Calculated properties

the reaction HI* + Cl* → HCl* + I* on Ir(111) precovered with 7.8 Cl per nm², 1.03 nm² cell
functional: harmonic transition-state theory on rev-vdW-DF2
remark: this method missed its lab check on clean surfaces' barriers; the layer rearranges into a higher form than its reference, and a lower one may exist; the barrier may be too high, as the path starts above the reactants' lowest state; the search may have missed a lower arrangement of the layer
log10 of the forward rate constant in s⁻¹ (200 °C, per site at unit coverages): 2.5
log10 of the forward rate constant in s⁻¹ (300 °C, per site at unit coverages): 4.1
log10 of the forward rate constant in s⁻¹ (400 °C, per site at unit coverages): 5.3
log10 of the backward rate constant in s⁻¹ (300 °C, per site at unit coverages): -3.8

the reaction CH3CH2OH* → CH3CH2O* + H* on Ru(0001) precovered with 2.0 CH2CHCHCH2 per nm², 1.02 nm² cell
functional: harmonic transition-state theory on r2SCAN+rVV10//rev-vdW-DF2
remark: the same calculation in rev-vdW-DF2 missed its lab check on clean surfaces' barriers
log10 of the forward rate constant in s⁻¹ (200 °C): 8.9
log10 of the forward rate constant in s⁻¹ (300 °C): 9.6
log10 of the forward rate constant in s⁻¹ (400 °C): 10.1
log10 of the backward rate constant in s⁻¹ (300 °C, per site at unit coverages): 2.3

loss of one O atom from adsorbed MoOF4 to the Mo(110) surface, leaving MoF4* and O*, at a hydrogen precoverage of 10.7 atoms per nm², lateral cell area: 1.12 nm²
functional: harmonic transition-state theory on r2SCAN+rVV10//rev-vdW-DF2
remark: the same calculation in rev-vdW-DF2 missed its lab check on clean surfaces' barriers; may be too fast, as any rise to the separated fragments isn't counted
log10 of the forward rate constant in s⁻¹ (200 °C): 11.0
log10 of the forward rate constant in s⁻¹ (300 °C): 11.3
log10 of the forward rate constant in s⁻¹ (400 °C): 11.6
log10 of the reaction probability per collision from the gas (300 °C, if the layer doesn't block it): 0.0

reaction Rh(acac)(cod)* → Rh(CH3C(O)CHC(CH2)O)(cod)* + H* on Rh(211) precovered with 11.2 H per nm², 1.78 nm² cell, acac: acetylacetonate, cod: 1,5-cyclooctadiene
functional: harmonic transition-state theory on RPBE//rev-vdW-DF2
remark: may be too fast, as any rise to the separated fragments isn't counted; the reactant is unbound in this method, so this means little
log10 of the forward rate constant in s⁻¹ (200 °C): 10.6
log10 of the forward rate constant in s⁻¹ (300 °C): 11.0
log10 of the forward rate constant in s⁻¹ (400 °C): 11.2

reaction Ti(N(CH3)2)2Cl2* → Ti(N(CH3)2)Cl2* + N(CH3)2* on Si-terminated C54-TiSi2(111) precovered with 17.6 Ti per nm², lateral cell area: 1.36 nm²
functional: harmonic transition-state theory on optB88-vdW//rev-vdW-DF2
remark: the same calculation in rev-vdW-DF2 missed its lab check on clean surfaces' barriers; the program warned about an electronic state; an adsorbed state may be short-lived; it may split as it lands; may be too fast, as any rise to the separated fragments isn't counted
log10 of the forward rate constant in s⁻¹ (200 °C): 10.6
log10 of the forward rate constant in s⁻¹ (300 °C): 11.1
log10 of the forward rate constant in s⁻¹ (400 °C): 11.4